amorphous SiO2 with 4.1 OH per nm², C atom (in a molecule with no bond to the surface; bonded to O and Ru; one of 2 alike) of intact adsorbed RuCpEt(CO)2, coverage 0.69 per nm² by PBEsol ΔSCF on r²SCAN+rVV10 geometries (remark: its lab check passed, but had no case like this; one small patch, and a learned potential made the glass; the surface is metastable, as it has a lower form) -> BE(C 1s) relative to E_vac of the surface prior to adsorption (single-line experimental calibration) 292.15 eV